DFT results

[DFT (PBEsol)] Ti4Cr2AlC5 (P63/mmc) (remark: the magnetic order is undecided): magnetic moment = 0.00 μ_B/atom
[r2SCAN+U] Ca2FeRhO6 (P21/c): magnetic moment = 0.00 μ_B/atom
[r2SCAN meta-GGA] Ba4CoFeN4 (P4/mmm) (remark: the magnetic order is undecided): magnetic moment = 0.50 μ_B/atom
[r2SCAN meta-GGA] FeGa2Sn (Pnma): magnetic moment = 0.42 μ_B/atom
[r2SCAN+rVV10] LaMg2AsS5 (C2): magnetic moment = 0.00 μ_B/atom
[r2SCAN+rVV10] AlRhS3 (R-3): magnetic moment = 0.00 μ_B/atom
[r2SCAN meta-GGA] Mo3N4 (R-3m): magnetic moment = 0.00 μ_B/atom
[r2SCAN meta-GGA] La2PdGe2 (I41md): magnetic moment = 0.05 μ_B/atom